Computed values

We ran optB86b-vdW on a 5-layer stack of WS2 in AbA BcB CbC BcB AbA stacking (registry given bottom first, anions in caps) (remark: not checked against measurements) and found that its valence band maximum relative to the vacuum above is -5.286 eV and its conduction band minimum relative to the vacuum above is -4.186 eV.
We ran ωB97M-V/SMD//B3LYP-D4 with no outer waters on the binding of the HO2⁻ anion to [Mg(H2O)6]²⁺ yielding [Mg(HO2)(H2O)5]⁺ + H2O in water (ligand, in any protonation state: peroxide) (remark: this method missed its lab check; the method's mean absolute error on like measurements is 8.1 log units) and found that its log10 of the binding constant at 25 °C is 7.2 and its standard Gibbs energy of reaction at 25 °C is -41.0 kJ/mol.
When MgPt5As in P4/mmm (r2SCAN-optimized geometry) is calculated with HSE06 + Boltzmann transport with a constant mean free path (remark: the same calculation in r2SCAN missed its lab check), the ordinary weak-field Hall coefficient at 295 K (negative if electron-like) (field along a) is 4.39 ×10⁻¹⁰ m³/C, the ordinary weak-field Hall coefficient at 295 K (negative if electron-like) (field along c) is 2.73 ×10⁻¹⁰ m³/C and the ordinary weak-field Hall coefficient at 295 K (negative if electron-like) (averaged over directions) is 3.83 ×10⁻¹⁰ m³/C.
When dissociation of adsorbed SiHCl2 into adsorbed SiHCl and an adsorbed Cl atom on Si-terminated IrSi(011) (axes b < a < c) is calculated with harmonic transition-state theory on optB88-vdW//rev-vdW-DF2 (remark: the same calculation in rev-vdW-DF2 missed its lab check on barriers), the log10 of the forward rate constant in s⁻¹ (200 °C) is 12.0, the log10 of the forward rate constant in s⁻¹ (300 °C) is 12.2, the log10 of the forward rate constant in s⁻¹ (400 °C) is 12.2 and the log10 of the backward rate constant in s⁻¹ (300 °C, per site at unit coverages) is 8.3.
When a surface Hf atom (bonded to 4 F and 4 O; 2.3 Å below the adsorbate-free surface's top heavy atom) beside intact adsorbed MeOH on fluorinated (-111) face of monoclinic-phase HfO2 carrying 18.3 fluorine atoms per square nanometer (θ = 0.76 nm⁻²) is calculated with PBEsol ΔSCF on r2SCAN+rVV10 geometries (remark: its lab check passed, but had no case like this; the surface is metastable, as it has a lower form; a bond of the surface opens; less sure for a transition metal in a compound), the core-level Hf 4f7/2 binding-energy shift (relative to the substrate's own line) is 1.03 eV.
We ran ωB97M-V without VV10//ωB97X-D3(BJ) on gaseous SeH(tBu) (name: (tert-butyl)hydridoselenium) and found that its dipole moment is 1.56 D.
We ran harmonic transition-state theory on optB88-vdW//rev-vdW-DF2 on the dissociation of adsorbed AlH(CH3)2 into adsorbed Al(CH3)2 and H on the Al/Sc-terminated Al3Sc(111) surface (remark: the same calculation in rev-vdW-DF2 missed its lab check on barriers) and found that its log10 of the forward rate constant in s⁻¹ (200 °C) is 12.8, its log10 of the forward rate constant in s⁻¹ (300 °C) is 12.8, its log10 of the forward rate constant in s⁻¹ (400 °C) is 12.8, its log10 of the backward rate constant in s⁻¹ (300 °C, per site at unit coverages) is 10.4 and its log10 of the reaction probability per collision from the gas (300 °C) is 0.0.
When the reaction C2H5* → H* + C2H4(g) (β-hydride elimination; the group's β H atom goes to a surface P atom that is bonded to its site) at the two atoms of one dimer (In-C2H5 and bare P) on otherwise clean (2×4)-reconstructed (001) surface of InP with mixed dimers (2.77 nm² surface cell) is calculated with r2SCAN+rVV10, the zero-point correction to the activation barrier is -0.18 eV and the zero-point correction to the reaction energy (to the separated products) is -0.14 eV.
We ran DLPNO-CCSD(T)/CBS//B3LYP-D4 plus ωB97M-V/SMD solvation on the aqueous cleavage of the Si-H bond of Si(OSiH3)(SiH3)2-H (a cluster model of silicon's native oxide) by HF (3 further explicit waters, etchant at 1 mol/L, associative path) (remark: this method missed its lab check; the change with temperature is unreliable) and found that its log10 of the Eyring rate per bond in s⁻¹ (80 °C, 1 mol/L of etchant) is -1.2.
We ran DD-PBE0 on HSE06 geometries on F on O's site next to interstitial F in InGaZnO4 in P2/m (Ga and Zn ordered in rows, charge +1, spin 1/2, on the O site with 2 Ga and 2 Zn at a mean 1.99 Å, about C1 symmetry, nucleus: Ga with 5 O at 1.89 to 2.09 Å, 3.5 Å from the atom with the most spin) and found that its net spin on the atom (in its Voronoi cell) is -0.002 electrons.
When YNi2Ge2 in I4/mmm is calculated with r2SCAN + Boltzmann transport (remark: this method missed its lab check), the phonon-limited resistivity at 673 K (along a) is 66.6 μΩ cm, the phonon-limited resistivity at 673 K (along c) is 34.9 μΩ cm and the phonon-limited resistivity at 673 K (averaged over directions) is 51.1 μΩ cm.
When SnCl4 adsorbed on Si(100)-(2×1), with one OH and one H on each dimer, and every OH on the same side of the row (coverage 0.85 per nm², intact) is calculated with ωB97M-V//r2SCAN+rVV10 (remark: not checked against measurements; at best metastable, as a reacted form is lower in r2SCAN+rVV10), the adsorption energy (negative if bound) is -0.90 eV.